ordered Hf0.5Zr0.5(11-20) surface in #187, 6.3 Å film by PW91 (remark: doubtful: it includes the strain energy of another functional's geometry) => surface energy γ 1.77 J/m^2
CrB-type ZrNi(001) surface, 10.2 Å film by DFT (PBE) => mean density of states in a window of roughly ±0.2 eV centred on EF 0.898 states/eV per atom
ordered Zn0.75Cd0.25Te0.25Se0.5S0.25 in #8 by r2SCAN meta-GGA => electron band mass 0.13 m₀
Tl3NSe3 in #160 by HSE06 hybrid DFT => theoretical band gap 0.71 eV
CoNiGe2(010) surface in #26, 17.9 Å film by DFT (PBE) => surface energy γ 1.79 J/m^2
PdWO4 in Cmmm by rev-vdW-DF2 => ΔEf -1.53 eV/atom
hexagonal diamond (carbon) by r2SCAN meta-GGA => theoretical band gap 3.60 eV; vs measured: C (diamond, Fd-3m): band gap = 5.45 eV (undoped)
B6PN5 in #157 by GFN1-xTB (tight binding) => theoretical largest gap near EF 5.416 eV, theoretical energy gap between occupied and unoccupied states 5.416 eV
Cr4S3OBr4, atomically thin sheet by DFT-LDA => net magnetization 1.00 Bohr magnetons per atom
B2NP(11-20) surface in #160, 5.8 Å film by DFT (PBE) (remark: doubtful: it includes the strain energy of another functional's geometry) => surface energy γ -0.15 J/m^2
monoclinic cobalt monogermanide(100) surface, 17.1 Å film by r2SCAN meta-GGA => workfunction 4.51 eV
Re3Ni in P63/mmc, (0001) surface, 6.6 Å film by DFT (PBE) => mean density of states in a window of roughly ±0.2 eV centred on EF 0.984 states/eV per atom
WC-type MoN in P-6m2, (11-20) surface, 7.2 Å film by PBE+rVV10L => workfunction 4.41 eV; vs measured: MoN (phase not stated): work function = 5.33 eV (capacitor top electrode material)
monoclinic sodium hydroxide, neutral Na-site vacancy (V_Na), 24-atom cell by PBE+D3(BJ) (remark: doubtful: the moment doesn't fit the electron count, so bands are partly filled on this k-mesh) => total spin moment per cell 0.677 μB, max. atomic spin moment ms 0.178 μB
MgCdZn2O4 in Cm by MACE-MPA-0 (machine-learned potential) => isotropic shear modulus μ (Hill approximation) 31.70 GPa, aggregate Young's modulus Y (VRH) 86.51 GPa
ordered Sr3Al0.5Ga0.5N3 in #174 by PBE+D3(BJ) => theoretical largest gap near EF 0.584 eV, theoretical energy gap between occupied and unoccupied states 0.584 eV
GaVC2 in #160, Nb substitutional on vanadium (Nb_V), 1 in 7 by vdW-DF-cx => theoretical largest gap near EF 0.522 eV, theoretical energy gap between occupied and unoccupied states 0.522 eV
RuCo5Al6 in #123 by DFT (PBE) => unit-cell edge length a 4.078 Å, unit cell dimension c 8.631 Å
ordered Mo0.75W0.25SSe in #160, Br substitutional on Se (Br_Se) (next to 3 Mo), 1 in 8 by r2SCAN+D3(BJ) => substitution energy 1.16 eV
D022 vanadium trialuminide(100) surface, 5.7 Å film by DFT (PBEsol) => mean density of states in a window of roughly ±0.2 eV centred on EF 0.703 states/eV per atom, spin polarization near EF -15.53 %, max. atomic spin moment ms 0.680 μB
CdZnSeTe in R3m, (11-20) surface, 4.3 Å film by r2SCAN meta-GGA => VBM depth below vacuum 5.81 eV
SnSiS2Te2 in Pm, sheet, 2 layers by r2SCAN+rVV10 => mean density of states in a window of roughly ±0.2 eV centred on EF 0.309 states/eV per atom
AuInSn in #107 by DFT (PBE) => unit-cell edge length a 3.366 Å, unit cell dimension c 12.61 Å, density 10.01 g/cm^3, average distance from each atom to its closest neighbor 3.031 Å, separation of the closest pair of atoms 3.029 Å
Ga2Ge2O7(001) surface in #15, 4.6 Å film by DFT (PBE) => average distance from each atom to its closest neighbor 1.773 Å, slab thickness between the outermost nuclei 3.466 Å, separation of the closest pair of atoms 1.760 Å